At the r2SCAN meta-GGA level, cubic CoLiO8V4 in F-43m shows a theoretical density of 4.65 g cm⁻³, an energy above the convex hull of competing phases of 9 meV atom⁻¹, a cohesive energy of 5.85 eV atom⁻¹ and a total DOS at the Fermi energy of 0.35 per eV per atom. According to r2SCAN meta-GGA, the (100) tetragonal MgN4Zr3 surface in I4/mmm (remark: on (100), O next to Zr, H to N and Zr) has a r²SCAN barrier height ΔE‡ for dissociating adsorbed H2O of 0.12 eV and a r2SCAN transition-state energy for H2O dissociation of -0.53 eV. At the r²SCAN+rVV10 level, orthorhombic Cd31RhSe8Te24 in Cmm2 shows a theoretical density of 5.77 g cm⁻³, an energy above the convex hull of competing phases of 40 meV atom⁻¹, a cohesive energy of 2.54 eV atom⁻¹ and a total DOS at the Fermi energy of 0.00 per eV per atom. According to GGA-PBEsol, orthorhombic AuLaRhSi in Cmcm has a theoretical density of 9.84 g cm⁻³, an energy above the convex hull of competing phases of -25 meV atom⁻¹ and a total DOS at the Fermi energy of 0.67 per eV per atom. At the r2SCAN meta-GGA level, orthorhombic O2Pb in Pbca shows a Wulff-shape surface energy Σγ_hkl A_hkl/ΣA_hkl of 0.83 J/m², a Wulff area fraction of the main facet family of 66 %, a degree of flatness of the equilibrium particle shape of 1.04, an elongation of the Wulff shape of 1.11 and a formation energy of a 5 nm nanoparticle of -0.840 eV atom⁻¹. At the HSE06 hybrid DFT level, LiBiMgMoO6 in Pnma shows a calculated smallest direct gap of 4.40 eV and a calculated band gap with SOC of 4.21 eV. At the r²SCAN+U level, monoclinic AgFeMo2O8 in C2/c shows a maximum local magnetic moment of 4.01 μ_B, a magnetization of 0.00 T and a magnetic energy difference ΔE = E_other − E_FM (lowest-energy other order) of -4 meV per magnetic atom. At the HSE06, as a correction to r²SCAN+rVV10 level, the (01-12) rhombohedral BiF6Li surface in R-3 shows an ionisation potential at the HSE06 level of 12.27 eV and an electron affinity χ of the lowest-energy surface calculated with HSE06 of 6.81 eV. At the r2SCAN meta-GGA level, the (11-1) triclinic AlCaLiN2 surface in P-1 (remark: may be polar) shows a specific surface energy of 1.44 J/m². At the HSE06 hybrid DFT level, monoclinic O20SiSr19 in P21 shows a calculated band gap E_g of 2.26 eV. According to r²SCAN, against HSE06's band edges, an Ag-on-Cd substitution in orthorhombic CdLi2Se4Si in Pnma has a depth of the deepest CTL from the closest band edge of 1.01 eV and an acceptor transition level of the dopant relative to the valence-band maximum of 1.01 eV. According to r²SCAN, without spin-orbit coupling, over all directions, tetragonal Cu3Ga3P8S4Si5 in I-4 has an average electron effective mass of 0.52 m_0. At the r2SCAN meta-GGA level, triclinic Ca2Fe2KLa2O12SbTi in P-1 shows a Young's modulus of 120 GPa. According to r²SCAN+rVV10, the (001) tetragonal NbO4Sr2 surface in I4/mmm has a specific surface energy of 0.99 J/m². According to r²SCAN+rVV10, hexagonal BaBi5Ti3 in P6/mmm has a mean atomic volume of 28.5 Å³ per atom. According to r2SCAN meta-GGA, the (20-21) hexagonal InNdNi surface in P-62m (no spin) has a specific surface energy of 1.13 J/m². At the r2SCAN meta-GGA level, Sr39LaCu15CdO64 in C2 shows a net magnetic moment μ of 0.00 Bohr magnetons per atom. At the r2SCAN meta-GGA level, orthorhombic Ba5O4Te in Cmcm shows a net magnetic moment μ of 0.00 Bohr magnetons per atom. According to r2SCAN meta-GGA, cubic CLiSc in F-43m has a net magnetic moment μ of 0.00 Bohr magnetons per atom. At the r2SCAN meta-GGA level, interstitial C in Ni3Al2Ge in P-3m1 shows a single-atom carbon binding energy in the host of -3.09 eV, a relaxation volume of one C interstitial of 11.3 Å³ and a change in total magnetic moment of the cell on adding one C atom of 0.00 μ_B. At the r²SCAN+rVV10 level, the (0001) surface of NaLiSc2Te4 in P-3m1 (remark: may be polar) shows a specific surface energy of 0.91 J/m². At the r2SCAN meta-GGA level, orthorhombic Ga2Si4Ta3 in Fddd shows a bulk elastic modulus of 182 GPa. According to r2SCAN meta-GGA, trigonal C3Pt2Zr4 in P-3m1 has a bulk elastic modulus of 194 GPa. At the r2SCAN meta-GGA level, monoclinic Hf8N11Sc in Cm shows a calculated band gap E_g of 0.00 eV.